Within rev-vdW-DF2, Ta((CH$_{3}$)$_{3}$CNH)(NH)* → Ta(NH)* + (CH$_{3}$)$_{3}$CNH* on the N-terminated ε-TaN(10$\bar{1}$1) surface (remark: this method puts whole depositions too far uphill) is found to have a reaction energy relative to isolated adsorbed species, without coadsorbate interactions of -0.01 eV.
The reaction Ru(EtCp)* + H2 → RuH(EtCp)* + H* (with that H on an atom that held the fragment) on amorphous Si3N4 with 4.3 NH2 and 4.3 NH per nm², carrying the product of N-H* + Ru(EtCp)(dmpd) → N-Ru(EtCp)* + Hdmpd (in-plane cell area 1.16 nm², pressure of the gas 10 Pa) was studied in transition-state theory on rev-vdW-DF2//r2SCAN+rVV10 (remark: not checked against measurements; a higher saddle may lie on the way; an unconfirmed saddle; from a constrained structure, not a true saddle; includes a rearrangement of the surface; its edge-sharing tetrahedra may be unusually reactive; one patch of a glass that a learned potential made; the precursor's own reaction is doubtful; the reference surface relaxed to a lower form; the slab has a lower form), where its Arrhenius E$_{a}$ of the reaction from the adsorbed state at 250 °C equals 0.94 eV, its lg(k/s⁻¹) for the reaction starting from the adsorbed state, 250 °C equals 3.9 and its base-10 logarithm of the per-site forward rate in s⁻¹ at 250 °C, assuming no reverse reaction equals -5.1.
Within HSE06 hybrid DFT, interstitial H near the interface of nitrided SiO2 on 4H-SiC(11-20) (3.8 Å into the amorphous SiO2 from interface 2, bonded to 1 N at charge +1, bonded to 1 Si at charge -1, Fermi level at the VBM of 4H-SiC, against H2 molecules) (remark: one site in one model; its depth differs with its charge; not checked against measurements) is found to have a ΔH$_{f}$ (q = +1) of -1.62 eV.
Ru(ads) on Ru(0001) (N precoverage: 5.9 atoms per nm²) (periodic surface cell of 1.02 square nanometres) was studied in optB88-vdW//rev-vdW-DF2 (remark: the same calculation in rev-vdW-DF2 missed its lab check on clean surfaces), where its formation energy with solid elemental Ru as reference equals 1.60 eV and its adsorption energy penalty vs. the clean surface (positive = weaker binding) equals 0.34 eV.